DFT results

When ZnZr3N4 (I4/mmm) is calculated with r2SCAN, the average volume per atom is 12 A^3/atom.
We ran HSE06 on Ta3Pd2 (I4/mmm) (+1% (001) biaxial strain) and found that its average volume per atom is 17 A^3/atom.
When Pb5SnTe6 (P-3m1) is calculated with PBEsol, the average volume per atom is 33 A^3/atom.
When ZrPtS3Te (P3m1) is calculated with r²SCAN+rVV10, the average volume per atom is 23 A^3/atom.